DFT results

According to SCAN+rVV10, MgYNi2Si2(10-10) surface (P-3m1, #164) (17.4 Å slab) has an average DOS within approximately ±0.2 eV of the Fermi level of 0.526 states/eV per atom.
According to HSE06, NaSr2RuO6 (P2_1/c, #14) has a calculated electronic gap between occupied and empty levels of 1.049 eV and a maximum local spin moment of 0.559 μ_B.
At the OFR2 level, ruthenium replacing indium (Ru(In)) in phi-AgIn2 (x_Ru = 25%) shows an average DOS within approximately ±0.4 eV of the Fermi level of 0.552 states/eV per atom.
According to GGA-PBEsol, zinc replacing palladium (Zn(Pd)) in La5PdCu2 (Fmmm, #69) (1-in-4 replacement) has a substitution energy E_sub of 1.03 eV.
According to MACE-MPA-0 (machine-learned potential), the (110) surface of RuRh2Co (P4/mmm) (7.5 Å film) has a surface energy of 2.35 J/m^2.
At the r²SCAN level, Sc6CN2 (C2/m, #12) shows a formation enthalpy of -1.19 eV per atom.
At the GGA-PBEsol level, a neutral zinc vacancy defect (Vac(Zn)) (next to 1 Ca, 6 Co and 7 Zn) in CaCo5Zn7 (C2, #5) (supercell size: 26 atoms) shows an average DOS within approximately ±0.4 eV of the Fermi level of 0.752 states/eV per atom, a spin polarization near E_F of -44.30 %, a net spin magnetic moment per cell of 10.87 μ_B and a maximum local spin moment of 1.443 μ_B.
According to r2SCAN+SOC, LiLaSn2(100) surface (Cmcm, #63) (11.3 Å slab) (remark: doubtful: it includes the strain energy of another functional's geometry) has a surface energy of 0.81 J/m^2.